Simulation summary

## Si36N22C28H54 model of a-SiCN:H at 39 at% H, reaction Si-H + H2O → Si-OH + H2 of one molecule with one Si-H bond, single typical site, bond length 1.49 Å, target Si coordination: 1 H, 1 N, 2 C, leaving H coordination: 1 Si
transition-state theory on r²SCAN+rVV10 results
remark: not checked against measurements; the glass is a bond-switching model; no tunnelling or back reaction
lg A at 25 °C (prefactor A in s⁻¹, incl. ZPVE contribution): 13.8
log10 of the rate constant in s⁻¹ from the pre-reaction complex at 400 °C: -3.1
log10 of the reaction rate per bond in s⁻¹ at 400 °C, in equilibrium with the gas at 1 bar: -5.8
lg A at 400 °C (prefactor A in s⁻¹, incl. ZPVE contribution): 12.8
log10 of the rate constant in s⁻¹ from the pre-reaction complex at 900 °C: 3.3
log10 of the reaction rate per bond in s⁻¹ at 900 °C, in equilibrium with the gas at 1 bar: -1.1